Calculated properties

Formula, Space group, Method, Conduction-band effective mass [m0]
Na2PuSe2S, C2/m, r²SCAN, 10.00
PrPS4, I41/acd, r²SCAN, 2.20
SrNdAgS3, C2/m, r²SCAN, 0.45
Sr2CaAlO4F, Fmmm, r²SCAN, 0.44
C4H6MnO6, P212121, r²SCAN+U+rVV10, 14.00
KLuPo2, P63/mmc, r²SCAN+rVV10, 0.47
Bi3SeBr7, P3m1, r²SCAN+rVV10, 0.46
NaBeGaCl4, P21/m, r²SCAN, 1.40
NaInOSe, Pmc21, r²SCAN, 0.27
Li3AlBi2, Ibam, r²SCAN, 0.37
CH3O7PrS, P43, r²SCAN+rVV10, 6.70
Y7Ta3O18, P-1, r²SCAN, 1.90
Ca(H2PO4)2·H2O, P-1, r²SCAN+rVV10, 0.59
NaIrTl2H6, P-3m1, r²SCAN, 0.65
NaUO2(CO3), Pmn21, r²SCAN+U, 44.00
C18H26N4O10S2, P-1, r²SCAN+rVV10, 6.00